Calculated properties

According to r²SCAN, Mg+Mo co-substituted AlN in the zinc blende structure (cation site fractions: Mg 37.5%, Mo 12.5%) (stress-free, one quasi-random Al24Mg18Mo6N48 cell) (remark: not checked against measurements) has a lattice constant a of 4.545 Å.
At the rev-vdW-DF2 level, dissociation of adsorbed CO into C and O adatoms on the Al-terminated NiAl(100) surface (remark: not checked against measurements) shows a reaction energy (each species adsorbed separately) of -1.71 eV.
At the HSE06 level, Ru_Te in free-standing monolayer 2H-MoTe2 (remark: a hybrid suits the metal reservoir poorly; not checked against measurements) shows a formation energy when neutral (from hcp Ru and solid Te) of 3.46 eV.
According to GGA-PBEsol, the band of the O-H stretch of weakly hydrogen-bonded OH bonded to two Al and Hf (2 modes per cell) at the reacting site before the step O-H* + (O)2HfCl2* → (O)3HfCl* + HCl (earlier: HfCl4 binds at O-H and loses Cl as HCl, then the grafted group loses Cl as HCl to another O-H) on hydroxyl-covered (0001) face of alpha-Al2O3 with 15.3 bridged OH groups/nm² (1.4 nm² cell) has a mean length of the stretching bonds of 0.983 Å.
According to HSE06 ΔSCF on r2SCAN+rVV10 geometries, a C atom (in C2H7GaNO; bonded to 3 H and N; one of 2 alike) of the adsorbed product of the step O-Ga(NMe2)2* + H2O → O-Ga(NMe2)(OH)* + HNMe2 (earlier: Ga(NMe2)3 monomer binds at O-H and loses NMe2 as HNMe2) on hydroxylated wurtzite ZnO(0001), with 5.6 bridging OH per nm² (coverage 0.92 per nm²) (remark: not checked against measurements; the slab has an unscreened polarization field; the product may have lower forms) has a core-level C 1s binding-energy shift (relative to C bonded to 3 H and N in gaseous Ga(NMe2)3) of -2.19 eV.
At the r2SCAN molecular dynamics level, the recoil ejection of SiH from the surface of clean Si(100)-p(2×2) buckled-dimer surface after addition of 1.7 H atoms per nm² (kick along the outward normal to the group SiH as a whole, which has 3 Si-Si bonds to the surface and whose Si lies 1.38 Å below the highest atom, 1.18 nm² cell at 0 K, one trajectory after a recoil of 9.505 eV) shows a force pulling the SiH back (at 74.69 fs) of 0.46 eV/Å, a force pulling the SiH back (at 94.27 fs) of 0.12 eV/Å, a force pulling the SiH back (at 114.07 fs) of 0.03 eV/Å and a force pulling the SiH back (at 131.67 fs) of 0.03 eV/Å.
According to r2SCAN+rVV10 on r2SCAN geometries, an Ni atom inserted into amorphous As2Se3 (charge +1, Fermi level at mid-gap, mean over cells' lowest sites) (remark: not checked against measurements; a learned potential made the glass; the guest binds to a flaw of the glass in some cells) has a solution energy (against bulk Ni) of 0.10 eV and a solution energy (against a free Ni atom) of -4.75 eV.
At the r2SCAN+rVV10 level, layered hexagonal GaN alloyed with Be and Si (16.7% and 16.7% of the cation sublattice, respectively), flat layers imposed (stress-free, one quasi-random Ga32Be8Si8N48 cell) shows an effective coordination number of N of 3.2 and a mean bond length of N of 1.841 Å.
According to r2SCAN+rVV10, the reaction O-H* + Zr(NEtMe)4 → O-Zr(NEtMe)3* + HNEtMe (first ligand exchange) on a-Ta2O5 with 4.7 OH/nm² (1.27 nm² cell) (remark: this method missed its lab check on barriers; no saddle was found; one patch of a glass that a learned potential made; the path ends above the lowest product, and the step's own rise may be far lower) has an overall barrier (largest rise from any state to a later one, desorption included) of 1.12 eV.
At the LAK on r2SCAN geometries level, an H atom (neighbours Zn at 1.59 Å (which has 3 O), Zn at 1.68 Å (3 O), In at 2.40 Å (4 O); nearest O at 2.49 and 2.56 Å) at an O vacancy holding one H (charge -1; as H on metal; the missing O was bonded to 1 In and 3 Zn; nearest metals In at 1.7 Å, Zn at 1.9 Å, Zn at 2.0 Å, Zn at 2.2 Å and Zn at 3.1 Å) in a-In-Zn-O (cation ratio In:Zn = 1:3) (remark: such values missed their lab check, which had only other elements; a learned potential made the glass; it may ionize in a larger cell; metals trap two of the electrons, and in HSE06 such forms are almost never as stable as charge +1) shows a quadrupole coupling C_Q of ²H of 0.095 MHz and a field-gradient asymmetry η of 0.20.
According to rev-vdW-DF2, the reaction CHCHCCCHCHCCH* → CHCCHCHCC* + C2H2* on Rh(100) (remark: this method missed its lab check) has an activation barrier from the adsorbed reactant of 1.02 eV.
According to HSE06 at r2SCAN's lattice, Ge-site Si in α-quartz germanium oxide in P3121, No. 152 (charge 0, C2 symmetry, local vibrational mode: the highest of 10) (remark: its lab check passed, but had no case like this; may lie within the host's longitudinal optical band) has a harmonic wavenumber of 1050 cm-1.